HISS gives substitutional Al on the La site in A-lanthanum oxide (total spin moment of 0 μB in the 0 charge state and 1 μB in the -1 charge state) (remark: depends on the cell's size; this method missed its lab check) a (0/−1) charge transition level above the VBM of 5.47 eV and a (0/−1) charge transition level below the CBM of 0.42 eV. r2SCAN with HSE06 band edges + a polaron self-interaction correction gives substitutional Ba on the Hf site in m-hafnium oxide (remark: the host's gap may be too narrow; the carriers probably lie mostly on the host's atoms) a (−1/−2) charge transition level above the VBM of 1.80 eV and a (−1/−2) charge transition level below the CBM of 3.89 eV. G0W0 from r2SCAN + r2SCAN relaxation energies gives In on Mg's site in rutile MgF2 (P42/mnm) (remark: the host's gap may be too narrow; not converged with the cell's size; not checked against measurements) a (+1/0) charge transition level above the VBM of 8.60 eV and a (0/−1) charge transition level above the VBM of 8.70 eV. r2SCAN with HSE06 band edges gives substitutional Ti on the Y site in rhombohedral yttrium oxyfluoride (remark: less sure for a partly filled d or f shell; the host's gap may be too narrow; this method missed its lab check) a (+1/0) charge transition level above the VBM of 4.26 eV, a (+1/0) charge transition level below the CBM of 2.38 eV, a (0/−1) charge transition level above the VBM of 5.05 eV and a (0/−1) charge transition level below the CBM of 1.59 eV. HISS predicts that a substitutional Ti atom in Ge (germanium) (μ_tot(q = -1) = 1 μB, μ_tot(q = -2) = 2 μB, q = -1 in a metastable atomic configuration) (remark: it has rearranged away from the named sites; a lower state was found; this level is far from its measurements; this method missed its lab check) has a (−1/−2) charge transition level above the VBM of 1.03 eV and a (−1/−2) charge transition level below the CBM of 0.03 eV. When Ge (Fd-3m) is measured, the defect level below the conduction band is 0.228 eV (for Ti, double acceptor, -/2-, substitutional, apparent activation energy, DLTS) and the defect level below the conduction band is 0.201 eV (for Ti, double acceptor, -/2-, substitutional, enthalpy corrected for capture barrier, DLTS). DD-r2SCAN predicts that substitutional Os on the Zr site in m-zirconia (μ_tot(q = -3) = 1 μB, μ_tot(q = -4) = 0 μB, q = -4 in a metastable atomic configuration) (remark: one charge is never the lowest (negative U); it has rearranged away from the named sites) has a (−3/−4) charge transition level above the VBM of 5.66 eV and a (−3/−4) charge transition level below the CBM of 0.35 eV. r2SCAN+rVV10 + SOC predicts that a vacancy of Ge in free-standing monolayer GeSe (puckered) (remark: one charge is never the lowest in HSE06 (negative U); such values missed their lab check) has a (0/−1) charge transition level above the VBM of 0.74 eV, a (0/−1) charge transition level below the CBM of 0.83 eV and a (0/-1) charge transition level relative to the vacuum level of -4.23 eV. DFT-HSE06 gives Ni on Sn's site in rutile SnO2 (P42/mnm) (remark: less sure for a partly filled d or f shell; a charge may not be stable; the carriers may be the host's own; the host's gap may be too narrow; this method missed its lab check) a (+2/+1) charge transition level above the VBM of 0.30 eV, a (+2/+1) charge transition level below the CBM of 2.56 eV, a (+1/0) charge transition level above the VBM of 0.38 eV and a (+1/0) charge transition level below the CBM of 2.48 eV. DFT-HSE06 predicts that substitutional B on the As site in GaAs (gallium arsenide) (most favourable atomic arrangement for each defect charge) has a (0/−2) charge transition level above the VBM of 0.10 eV, a d(ET − EV)/dp, 0/-2 level of 2 meV/GPa and a pressure coefficient of the energy separation from the (0/-2) level up to the CBM of 115 meV/GPa. r2SCAN with HSE06 band edges gives interstitial Ar in rhombohedral barium titanate (R3m, rhombohedral) (remark: the carriers may be the host's own; a lower state may be missing; the guest may have taken a host atom's site; the host's gap is unsure; the carriers probably lie mostly on the host's atoms) a (+3/+2) charge transition level above the VBM of 0.81 eV, a (+3/+2) charge transition level below the CBM of 3.15 eV, a (+2/0) charge transition level above the VBM of 2.40 eV and a (+2/0) charge transition level below the CBM of 1.56 eV. r2SCAN+rVV10 + SOC predicts that Pd_Mo defect in a free-standing 2H-MoSe2 monolayer (remark: its spin or shape changed in this method; such values missed their lab check) has a (+1/0) charge transition level above the VBM of 0.13 eV, a (+1/0) charge transition level below the CBM of 1.34 eV, a (+1/0) charge transition level relative to the vacuum level of -5.35 eV, a (0/−1) charge transition level above the VBM of 1.07 eV, a (0/−1) charge transition level below the CBM of 0.39 eV and a (0/-1) charge transition level relative to the vacuum level of -4.41 eV. DD-RSH-CAM gives substitutional B on the O site in HfZrO4 (HZO) (Cmmm, orthorhombic) (at the 4j Wyckoff position with 2 Hf and 1 Zr nearest neighbors at an average distance of 2.10 Å) a (+3/−3) charge transition level above the VBM of 5.00 eV and a (+3/−3) charge transition level below the CBM of 1.45 eV. dielectric-dependent range-separated hybrid r2SCAN gives Se_In defect in a free-standing InSe monolayer (remark: the defect holds the carrier little better than the perfect sheet does; such values missed their lab check) a (+2/+1) charge transition level above the VBM of 0.03 eV, a (+2/+1) charge transition level below the CBM of 3.15 eV and a (+2/+1) charge transition level relative to the vacuum level of -6.92 eV. r2SCAN+rVV10 predicts that Pt_S defect in a free-standing 2H-MoS2 monolayer (remark: such values missed their lab check) has a (0/−1) charge transition level above the VBM of 1.94 eV, a (0/−1) charge transition level below the CBM of -0.17 eV and a (0/-1) charge transition level relative to the vacuum level of -4.22 eV. HISS gives interstitial Ta in 4H-SiC (P63mc) (net spin 1 μB at charge +2 and 0 μB at charge +1) (remark: this method missed its lab check) a (+2/+1) charge transition level above the VBM of 2.03 eV and a (+2/+1) charge transition level below the CBM of 1.65 eV. DFT-r2SCAN gives substitutional C on the O site in monoclinic gallium oxide (on O bonded to 3 Ga at 1.87 Å on average, magnetization 0 μB per cell at charge +2 and 1 μB per cell at charge +1, not the lowest-energy form at charge +2) (remark: one charge is never the lowest (negative U); this method missed its lab check) a (+2/+1) charge transition level above the VBM of 0.51 eV and a (+2/+1) charge transition level below the CBM of 2.51 eV.